Calculations on a La2AcNi6B6C3(211) slab in Immm (spin-unpolarized) with r2SCAN yield a surface energy σ of 1.47 J/m².